Simulation summary

Compound, Symmetry, System, Method, Isotropic ¹⁷O hyperfine coupling a [MHz], Axial ¹⁷O hyperfine coupling b (A∥ = a + 2b) [MHz], Quadrupole coupling eQVzz/h of ¹⁷O [MHz], Net spin on the atom (in its Voronoi cell) [electrons]
monoclinic HfO2, "P21/c, No. 14", "zirconium-on-hafnium substitution adjacent to a tungsten-on-hafnium substitution, charge 0, spin 1, about C1 symmetry, nucleus: O with 1 Zr at 2.04 Å, 1 W at 2.05 Å and 1 Hf at 2.11 Å, 2.05 Å from the atom with the most spin", PBEsol on HSE06 geometries, 3.25, -2.58, -2.63, 0.091